Formula, Symmetry, Theory, Result
BaCrSn2F8, "P-1, triclinic", r²SCAN+U+rVV10, energy separation to the next valence band of the same spin 0.23 eV
TaNiRhCu, I-4m2, DFT-r2SCAN, CIELAB lightness 79; CIELAB a* -2; CIE b* 1; metric chroma C*ab 2
MgCuSi, "P4/nmm, tetragonal", DFT-r2SCAN, mean atoms-in-molecules (AIM) basin volume for Mg 6.2 Å3; mean atoms-in-molecules (AIM) basin volume for Cu 14.6 Å3; mean atoms-in-molecules (AIM) basin volume for Si 26.2 Å3
C15H12MoN2O6, "P-1, triclinic", r²SCAN+rVV10, N 2p orbital occupancy per atom 3.3; occupied N 2p band center relative to the valence band maximum -5.01 eV; H 1s orbital occupancy per atom 0.6; occupied H 1s band center relative to the valence band maximum -6.18 eV; Mo 4d orbital occupancy per atom 3.5; occupied Mo 4d band center relative to the valence band maximum -5.76 eV
Sr3LaV4O12, "I4/m, tetragonal", r²SCAN+U, La 5d orbital occupancy per atom 1.1; occupied La 5d band center relative to the Fermi level -4.96 eV; La 4f orbital occupancy per atom 0.2; occupied La 4f band center relative to the Fermi level -3.75 eV; V 3d orbital occupancy per atom 3.0; occupied V 3d band center relative to the Fermi level -4.18 eV
GaTiSbO6, "P42nm, tetragonal", DFT-r2SCAN, modulus of the titanium nuclear quadrupole coupling e²Qq/h 14.3 MHz; highest Ti NQR frequency 2.92 MHz; EFG tensor eigenvalue Vzz for Sb -4.50 ×10²¹ V/m²; electric field gradient asymmetry η at the antimony nucleus 0.20; modulus of the antimony nuclear quadrupole coupling e²Qq/h 59.1 MHz; highest Sb NQR frequency 17.6 MHz
PdTiTeO6, P-31c, DFT-r2SCAN, EFG tensor eigenvalue Vzz for Ti 3.08 ×10²¹ V/m²; electric field gradient asymmetry η at the titanium nucleus 0.00; modulus of the titanium nuclear quadrupole coupling e²Qq/h 18.4 MHz; highest Ti NQR frequency 3.94 MHz; EFG tensor eigenvalue Vzz for Te 2.77 ×10²¹ V/m²; electric field gradient asymmetry η at the tellurium nucleus 0.00
Th3P4-type U3Sb4, -, r²SCAN+rVV10, CIELAB lightness 75; CIELAB a* 1; CIE b* 2; metric chroma C*ab 2
CaCu2P2, I4/mmm, DFT-r2SCAN, imaginary dielectric function ε2 (interband only) at 3 eV 15; imaginary dielectric function ε2 (interband only) at 5 eV 8.0
K3ScSi2O7, "P63/mmc, hexagonal", DFT-r2SCAN, Pugh's ratio B/G 1.72; longitudinal speed of sound 7.86 km/s; speed of sound (transverse waves) 4.50 km/s; mean acoustic wave velocity 5.00 km/s; TD 612 K; amorphous limit of the lattice thermal conductivity 1.6 W/m·K
NiAs-type MnSe, P63/mmc, DFT-r2SCAN, energy separation to the next valence band of the same spin 0.00 eV
EuAcAl3O7, P21, DFT-r2SCAN, Ac 6d orbital occupancy per atom 1.0; occupied Ac 6d band center relative to the valence band maximum -6.78 eV; Ac 5f orbital occupancy per atom 0.4; occupied Ac 5f band center relative to the valence band maximum -6.36 eV; O 2p orbital occupancy per atom 5.0; occupied O 2p band center relative to the valence band maximum -6.48 eV
HfZrRhCu, "Amm2, orthorhombic", DFT-r2SCAN, unscreened free-carrier plasma energy ħω_p 3.12 eV; smallest principal value of unscreened ħω_p 2.99 eV; lowest plasmon energy 14.64 eV; −Re(ε)/Im(ε) at a wavelength of 633 nm 0.14; solar absorptance of an opaque sample 41 %; T_lum (film thickness 10 nm) 27 %
Y6Ru2Ag, "Immm, orthorhombic", DFT-r2SCAN, atomic volume 25.6 Å³ per atom
ZnNiO2, R-3m, r²SCAN+U, mean atomic spin moment of nickel including its induced spin density 2 μB
ScTi2InN, "P4/mmm, tetragonal", DFT-r2SCAN, Sc 3d orbital occupancy per atom 1.8; occupied Sc 3d band center relative to the Fermi level -2.33 eV; Ti 3d orbital occupancy per atom 2.8; occupied Ti 3d band center relative to the Fermi level -1.95 eV; In 5s orbital occupancy per atom 1.2; occupied In 5s band center relative to the Fermi level -6.60 eV